DFT results

trigonal Ta2Zn4O9 (P-3c1), (0001) surface, Zn termination above 3 O; DFT (r2SCAN); mean of the two principal surface stresses (tension positive): -2.6 N/m
KCuZrSe3 (Cmcm), (001) surface, ending in half a plane of KCuSe over Se, from the bulk band edges; hybrid DFT (HSE06); ionization potential (IP): 4.91 eV
tetragonal ordered PbZr0.5Ti0.5O3 (P4mm), small electron polaron; DFT (r2SCAN); E_trap: 0.32 eV; trap level below the conduction band edge: 1.06 eV; lattice deformation energy: 0.74 eV
m-HfO2, Mg_i center; DD-RSH-CAM (remark: further charges may be stable); (+/2+) CTL above the VBM: 5.82 eV; (+/2+) CTL below the CBM: 1.04 eV; (0/+) CTL above the VBM: 5.84 eV; (0/+) CTL below the CBM: 1.02 eV